Computed values

compound	case	functional	remark	stable charge with the Fermi level at the VBM of amorphous Si3N4 [e]	stable charge with the Fermi level at the CBM of amorphous Si3N4 [e]
an N vacancy near the interface of SiO2 on Si3N4	1.8 Å into the amorphous Si3N4 from interface 1, at a site bonded to 3 Si	HSE06	one site in one model; shallow levels aren't counted; the defect moves or rebonds away from this site	1	-1